First-principles data

* ordered Cd0.25Zn0.75Te0.25S0.75 [Amm2, #38]: r2SCAN meta-GGA average distance from Te to its 4 nearest neighbors 2.631 angstrom
* Sb2Sn2Te5 [Cm, #8]: r2SCAN meta-GGA average distance from Te to its 4 nearest neighbors 3.084 angstrom
* BeS3TeZn3 [Cm, #8]: r2SCAN meta-GGA average distance from Te to its 4 nearest neighbors 2.536 angstrom, average distance from S to its 4 nearest neighbors 2.306 angstrom
* NbSe8Te3 [C2/m, #12]: r2SCAN+D3(BJ) average distance from Te to its 4 nearest neighbors 2.802 angstrom, average distance from Nb to its 4 nearest neighbors 2.604 angstrom
* Cd2Hg4TeS3Se2 [P1]: r2SCAN meta-GGA average distance from Te to its 4 nearest neighbors 2.809 angstrom
* BeCu2GeSe2Te2 [C2, #5]: r2SCAN meta-GGA average distance from Te to its 4 nearest neighbors 2.529 angstrom, average distance from Se to its 4 nearest neighbors 2.398 angstrom
* ordered LiGaSTe0.5Se0.5 [C2, #5]: r2SCAN meta-GGA average distance from Te to its 4 nearest neighbors 2.656 angstrom, average distance from Se to its 4 nearest neighbors 2.476 angstrom
* ordered MgTe0.5S0.5 [Cm, #8]: r2SCAN meta-GGA average distance from Te to its 4 nearest neighbors 2.773 angstrom, average distance from S to its 4 nearest neighbors 2.486 angstrom
* Mg3Zn3S2Te3Se [Cm]: r2SCAN meta-GGA average distance from Te to its 4 nearest neighbors 2.715 angstrom, average distance from Se to its 4 nearest neighbors 2.525 angstrom
* ordered Cd0.25Hg0.25Zn0.5Te0.75Se0.25 [Cm, #8]: HSE06 hybrid DFT average distance from Te to its 4 nearest neighbors 2.731 angstrom, average distance from Se to its 4 nearest neighbors 2.645 angstrom
* BeSTe3Zn3 [Cm, #8]: r2SCAN meta-GGA average distance from Te to its 4 nearest neighbors 2.593 angstrom, average distance from S to its 4 nearest neighbors 2.318 angstrom
* Ge2SnTe2S2 [Cm]: DFT (PBEsol) average distance from Te to its 4 nearest neighbors 2.906 angstrom, average distance from S to its 4 nearest neighbors 2.659 angstrom